P_{As} in monoclinic As2Se3 (C2/m) (Wyckoff letter i, multiplicity 4, bonded to 3 Se, mean bond length 2.47 Å) was studied in r2SCAN+rVV10 with HSE06 band edges (remark: a charge may not be stable; the carriers may be the host's own; this method missed its lab check), where its E(2-/4-) - E_VBM equals 0.96 eV and its E_CBM - E(2-/4-) equals 0.10 eV.